DFT results

Crystal, Symmetry, System, Method, Remark, Result
γ-dinickel orthosilicate, -, "AFM, alternating (001) planes", PBEsol, -, magnetization M 0.0 μB per atom
trigonal WMoS3Se, P3m1, -, PBE+D3(BJ), -, atomic volume 18 Å³ per atom
C15 TaV2, -, "uniaxial ε_[001] = +2%, ε⊥ = 0", r2SCAN+D3(BJ)+SOC, -, DOS within ~0.2 eV of EF 1.332 states/eV per atom; energy difference ΔE with respect to the unstrained lattice 5.225 meV/atom; uniaxial stress (tension positive) 5.499 GPa
rhombohedral Sc2InGaO6, R3, (11-20)-plane biaxial strain: -2%, PBE, -, computed Eg 3.8 eV
monoclinic WTiMo2Te8, Pm, (010)-plane biaxial strain: +3%, PBE+D3(BJ), -, lattice parameter a 6.606 Å; b lattice parameter 3.396 Å; cell parameter along the c axis 13.50 Å; mass per unit volume 7.939 g/cc; mean nearest-neighbour distance 2.739 Å; shortest Ti–neighbor distance in the first coordination shell 2.724 Å
tetragonal Pb4SnSe5, I4/mmm, (001)-plane biaxial strain: +1%, RPBE, -, atomic volume 32 Å³ per atom
TiPd, R-3m, -, r²SCAN, -, avg. Fermi velocity vF 3.086 10⁵ m/s; relative energy E_rel vs. the CsCl-type polymorph 108.5 meV/atom
tetragonal ordered Cd0.5Hg0.5S, P-4m2, -, HSE06, -, computed minimum direct band gap 0.937 eV
cubic EuPdCdHg, F-43m, -, PBEsol, -, DOS within ~0.2 eV of EF 1.310 states/eV per atom; avg. Fermi velocity vF 2.803 10⁵ m/s; spin polarisation near the Fermi level 59.74 %; maximum spin magnetic moment on a single atom 6.488 Bohr magnetons
trigonal Zr5HfCN5, P3m1, -, PBEsol, -, DOS within ~0.4 eV of EF 0.297 states/eV per atom
orthorhombic ordered Hf0.5Zr0.5O2, Cmmm, -0.8% uniaxial deformation along [001], PET-OMat-S (machine-learned potential), -, atomic volume 13 Å³ per atom
W3Nb2, I4/mmm, -, vdW-DF, -, DOS within ~0.2 eV of EF 0.529 states/eV per atom
orthorhombic BaSrTiPbO6, Pmm2, (001)-plane biaxial strain: +2.4%, r²SCAN, -, atomic volume 14 Å³ per atom
cubic Li2MgSn, Fm-3m, using the Li2MgPb cell parameters, PBE+SOC, -, DOS within ~0.2 eV of EF 0.260 states/eV per atom; avg. Fermi velocity vF 7.552 10⁵ m/s
monoclinic RuAs4, P21/c, -, HSE06, -, computed Eg 0.7 eV
trigonal Cd2Zn2S3Se, P3m1, (0001)-plane biaxial strain: +0.5%, PBEsol, without LO-TO splitting, highest-frequency Γ mode without LO–TO splitting 331 1/cm